- Ti<sub>2</sub>MoAlC<sub>2</sub> (P6<sub>3</sub>mc, hexagonal): HSE06 N(E) within ~0.4 eV of E<sub>F</sub> 0.268 states/eV per atom
- HfTiSe<sub>3</sub>Te (P2<sub>1</sub>/m, monoclinic), Bi<sub>Ti</sub> center, 1 out of 4: r²SCAN+D3(BJ) (remark: doubtful: the average over energy may be far from the value at the Fermi level itself, and can even change the other way) N(E) within ~0.4 eV of E<sub>F</sub> 0.275 states/eV per atom
- Mg<sub>2</sub>Sc<sub>2</sub>Cu (I4/mmm, tetragonal): HISS (remark: doubtful: the average over energy may be far from the value at the Fermi level itself, and can even change the other way) N(E) within ~0.4 eV of E<sub>F</sub> 0.447 states/eV per atom
- AuAl<sub>7</sub> (Fm-3m, cubic): r2SCAN (remark: doubtful) N(E) within ~0.4 eV of E<sub>F</sub> 0.336 states/eV per atom
- Pd7PtGe4Si4 (Cm), far pair: SG4 N(E) within ~0.4 eV of E<sub>F</sub> 0.272 states/eV per atom
- Ca<sub>2</sub>CuGe<sub>2</sub> (C2/m, monoclinic): PBEsol N(E) within ~0.4 eV of E<sub>F</sub> 0.345 states/eV per atom
- Cu<sub>2</sub>MnSbS<sub>4</sub> (I-42m, tetragonal), V<sub>Mn</sub><sup>0</sup> center, supercell of 32 atoms: PBEsol N(E) within ~0.4 eV of E<sub>F</sub> 0.321 states/eV per atom, spin polarization ratio near the Fermi energy 38.03 %, total magnetization of the cell 9.356 Bohr magnetons, largest local spin magnetic moment μ<sub>spin</sub> 3.971 Bohr magnetons
- orthorhombic SrCuO<sub>2</sub>, W<sub>Cu</sub> center, 1 out of 8: HISS (remark: doubtful: the cell isn't fully relaxed) N(E) within ~0.4 eV of E<sub>F</sub> 0.104 states/eV per atom
- Sr<sub>6</sub>PtBi<sub>2</sub> (P-62m, hexagonal), Hf<sub>Sr</sub> center (11-fold site), 1 out of 18: r2SCAN N(E) within ~0.4 eV of E<sub>F</sub> 0.564 states/eV per atom
- CmCd<sub>3</sub>O<sub>4</sub> (Pm-3m, cubic): r2SCAN (remark: doubtful) N(E) within ~0.4 eV of E<sub>F</sub> 0.115 states/eV per atom, spin polarization ratio near the Fermi energy -5.90 %
- TiCu3Al2 (P63/mmc): vdW-DF3-opt1 N(E) within ~0.4 eV of E<sub>F</sub> 0.475 states/eV per atom
- Ti<sub>3</sub>Fe<sub>3</sub>AsP<sub>2</sub> (P-62m, hexagonal): r2SCAN N(E) within ~0.4 eV of E<sub>F</sub> 0.651 states/eV per atom, mixing enthalpy with respect to P-62m TiFeP and P-62m TiFeAs 10.10 meV per atom
- SrRh<sub>6</sub>SiAs<sub>3</sub> (P-6m2, hexagonal), V<sub>Rh</sub><sup>0</sup> center (12-fold site), supercell of 33 atoms: r2SCAN N(E) within ~0.4 eV of E<sub>F</sub> 0.438 states/eV per atom
- ScNiZn<sub>4</sub> (Pmma, orthorhombic): WC N(E) within ~0.4 eV of E<sub>F</sub> 0.490 states/eV per atom
- MgLaCuGa (F-43m, cubic), Ga<sub>Mg</sub><sup>0</sup> center, supercell of 32 atoms: optPBE-vdW N(E) within ~0.4 eV of E<sub>F</sub> 0.455 states/eV per atom
- MgCdAgCu (F222, orthorhombic): r2SCAN N(E) within ~0.4 eV of E<sub>F</sub> 0.264 states/eV per atom